First-principles data

Task: estimate the PBEsol ΔSCF on r²SCAN+rVV10 geometries result for a surface Mo atom (bonded to 10 Mo, and to Cl and Ti of the adsorbate; 0.1 Å above the adsorbate-free surface's top heavy atom; one of 3 alike) beside the adsorbed product of the step TiCl3* → TiCl2* + Cl* (earlier: TiCl4 dissociates at its bond to Cl) on pristine Mo(110) (surface concentration Γ = 0.89 nm⁻²) (remark: its lab check passed, but had no case like this; the product may have lower forms).
Answer: core-level Mo 3d5/2 binding energy (from the Fermi level, calibrated to one measured line) 227.74 eV and core-level Mo 3d5/2 binding-energy shift (relative to the substrate's own line) -0.15 eV